Computed values

With r2SCAN+rVV10, we obtain for one Mo atom adsorbed on two Cu monolayers grown pseudomorphically on Pt(111) (remark: not checked against measurements; the adatom is metastable, as it's lower once it enters or rearranges the surface; it may sink or react before it hops; it's partly embedded in the top layer; the program warned about an electronic state; functionals disagree on its spin; the slab's magnetism may be an artefact; the added element's arrangement is assumed) a surface migration energy by the hopping mechanism, easiest direction of 0.210 eV and an Ea for exchange with a surface atom of 0.041 eV.
With r2SCAN+rVV10 in VASP, we obtain for a single silicon atom on the (110) face of aluminum (remark: this method missed its lab check on barriers) a surface migration energy by the hopping mechanism, easiest direction of 0.810 eV.